DFT results

At the r2SCAN ΔSCF on r2SCAN+rVV10 geometries level, a surface Ti atom (bonded to 6 Si, and to 2 O of the adsorbate; 0.1 Å above the adsorbate-free surface's top heavy atom) beside intact adsorbed RuO4 on bare C54-TiSi2(001) (coverage 0.64 per nm²) (remark: its lab check passed, but had no case like this; the thin slab distorts; the surface is metastable, as it has a lower form; partly dissociated, with a bond stretched by over 18%; its calibration, in a metal, may not carry over; at best metastable, as a reacted form is lower; a bond of the surface opens) shows a Ti 2p3/2 binding energy (referenced to the Fermi level, calibrated to one measured line) of 454.37 eV.